Simulation summary

amorphous-phase InGaZnO$_{4}$, O atom (bonded to 3 Ga; 2.50 Å from the defect) at an O vacancy (charge +2; the missing O was bonded to 1 Ga and 2 Zn; nearest metals Zn at 2.2 Å, Ga at 2.5 Å, Zn at 2.8 Å, Ga at 3.1 Å and Ga at 3.5 Å)
functional: LAK on r²SCAN geometries
remark: such values missed their lab check; a learned potential made the glass
¹⁷O quadrupolar coupling constant C_Q: 3.91 MHz